First-principles data

compound; space group; case; functional; result
silver aluminium diselenide; P3m1, #156; uniaxial strain ∥ [1-100]: -1.5%; PBEsol; lowest Γ-point phonon frequency excluding acoustic modes (imaginary reported as negative) 50.24 cm⁻¹
AlHfSc2; P4/mmm, #123; -; HSE06; lowest Γ-point phonon frequency excluding acoustic modes (imaginary reported as negative) 121.5 cm⁻¹
F6KRh; R-3, #148; at 5 GPa; PBEsol; lowest Γ-point phonon frequency excluding acoustic modes (imaginary reported as negative) 117.9 cm⁻¹
Mo3Se3S2Te; P1; on the lattice of Hf3Se3S2Te; r2SCAN+rVV10; lowest Γ-point phonon frequency excluding acoustic modes (imaginary reported as negative) 37.58 cm⁻¹
TiMoP2; P-3m1; -; HISS; lowest Γ-point phonon frequency excluding acoustic modes (imaginary reported as negative) 235.1 cm⁻¹
Ag2PbS4Zn; I-4, #82; biaxially strained by -1% in the (001) plane; PET-OMat-S (machine-learned potential); lowest Γ-point phonon frequency excluding acoustic modes (imaginary reported as negative) 31.31 cm⁻¹
F6GaY; Fm-3m, #225; biaxially strained by -2% in the (001) plane; PBEsol; "lowest Γ-point phonon frequency excluding acoustic modes (imaginary reported as negative) -90.43 cm⁻¹; orientationally averaged electronic relative permittivity εr,∞ 2.078; static refractive index n(0) averaged over directions 1.442; refractive index difference ne − no 0.004"
Cd3Hg2S5; R3m, #160; -; PBEsol; lowest Γ-point phonon frequency excluding acoustic modes (imaginary reported as negative) 21.88 cm⁻¹
potassium antimony hexafluoride; Fm-3m, #225; -; r²SCAN; lowest Γ-point phonon frequency excluding acoustic modes (imaginary reported as negative) -34.95 cm⁻¹
AgF6GaSn; P312, #149; at 20 GPa; PBEsol; "lowest Γ-point phonon frequency excluding acoustic modes (imaginary reported as negative) -144.2 cm⁻¹; orientationally averaged electronic relative permittivity εr,∞ 3.951; static refractive index n(0) averaged over directions 1.988"
NbRh2; Fd-3m, #227; -; MACE-MPA-0 (machine-learned potential); lowest Γ-point phonon frequency excluding acoustic modes (imaginary reported as negative) -67.97 cm⁻¹
Al2InN4Sc; C2/m, #12; -; PBEsol; "lowest Γ-point phonon frequency excluding acoustic modes (imaginary reported as negative) 163.8 cm⁻¹; orientationally averaged electronic relative permittivity εr,∞ 7.518; orientation-averaged phonon thermal conductivity at 300 K 12.27 W/(m K); isotopically pure lattice thermal conductivity κ_pure at 300 K, averaged over x, y and z 12.28 W/(m K); static refractive index n(0) averaged over directions 2.742"
Ba4Hf3O10; I4/mmm, #139; +2.25% shear, axes [100] and [001]; PBEsol; lowest Γ-point phonon frequency excluding acoustic modes (imaginary reported as negative) 50.07 cm⁻¹
silicon monophosphide; C2/m, #12; uniaxial strain ∥ [010]: +3%; rVV10; lowest Γ-point phonon frequency excluding acoustic modes (imaginary reported as negative) 95.20 cm⁻¹
In3AlP3Sb; Pmm2; +3% biaxial strain in the (100) plane, other dimensions held; r²SCAN; lowest Γ-point phonon frequency excluding acoustic modes (imaginary reported as negative) 63.93 cm⁻¹
BiCuSr; I41md, #109; -; r²SCAN; lowest Γ-point phonon frequency excluding acoustic modes (imaginary reported as negative) 46.42 cm⁻¹
COTa2; P4/mmm, #123; cell parameters taken from Zr2CO; MACE-MPA-0 (machine-learned potential); lowest Γ-point phonon frequency excluding acoustic modes (imaginary reported as negative) 75.92 cm⁻¹
Se4Sn3Zn; Amm2, #38; cell parameters taken from Cd3ZnSe4; PBEsol; lowest Γ-point phonon frequency excluding acoustic modes (imaginary reported as negative) -66.99 cm⁻¹
N4Nb2TaV; Pmm2, #25; -; PET-OMAD-S (machine-learned potential); lowest Γ-point phonon frequency excluding acoustic modes (imaginary reported as negative) 184.1 cm⁻¹
Au3Nb; P4/mmm, #123; -; HSE06; lowest Γ-point phonon frequency excluding acoustic modes (imaginary reported as negative) 65.50 cm⁻¹
titanium digermanide; P6222, #180; -; HISS; lowest Γ-point phonon frequency excluding acoustic modes (imaginary reported as negative) 110.2 cm⁻¹
Nb5Ga; P2/m; -0.75% uniaxial strain along [100]; r²SCAN; lowest Γ-point phonon frequency excluding acoustic modes (imaginary reported as negative) 102.0 cm⁻¹
CaRb2Te4Th; P2/m, #10; -; PBEsol; "lowest Γ-point phonon frequency excluding acoustic modes (imaginary reported as negative) 42.26 cm⁻¹; orientationally averaged electronic relative permittivity εr,∞ 6.053; static refractive index n(0) averaged over directions 2.460"
barium tungsten oxide; P21/m, #11; -; PBEsol; lowest Γ-point phonon frequency excluding acoustic modes (imaginary reported as negative) -56.73 cm⁻¹
scandium sesquiselenide; C2/c, #15; -; r²SCAN; "lowest Γ-point phonon frequency excluding acoustic modes (imaginary reported as negative) 66.61 cm⁻¹; orientation-averaged phonon thermal conductivity at 300 K 4.035 W/(m K); isotopically pure lattice thermal conductivity κ_pure at 300 K, averaged over x, y and z 4.123 W/(m K)"
CuLaY2; P4mm, #99; -; HSE12s; lowest Γ-point phonon frequency excluding acoustic modes (imaginary reported as negative) 69.56 cm⁻¹
HgS2Se3Zn4; R3m, #160; -; HISS; lowest Γ-point phonon frequency excluding acoustic modes (imaginary reported as negative) 29.32 cm⁻¹
In4N2PAs; I-42m; -; PET-OMat-S (machine-learned potential); lowest Γ-point phonon frequency excluding acoustic modes (imaginary reported as negative) 80.53 cm⁻¹
AlNbO4; I-4m2; started as I-4m2; r2SCAN+D3(BJ); "lowest Γ-point phonon frequency excluding acoustic modes (imaginary reported as negative) 176.6 cm⁻¹; orientationally averaged electronic relative permittivity εr,∞ 4.537; static refractive index n(0) averaged over directions 2.130; refractive index difference ne − no 0.009"
Pt3Te5Se; R3; -; r2SCAN+D3(BJ); lowest Γ-point phonon frequency excluding acoustic modes (imaginary reported as negative) 86.01 cm⁻¹
AlCo2Fe; Fm-3m, #225; -3.6% [001] uniaxial strain, lateral dimensions fixed; r²SCAN; lowest Γ-point phonon frequency excluding acoustic modes (imaginary reported as negative) 269.6 cm⁻¹
TaZnGe2; P4/nmm; -; PBEsol; lowest Γ-point phonon frequency excluding acoustic modes (imaginary reported as negative) 42.97 cm⁻¹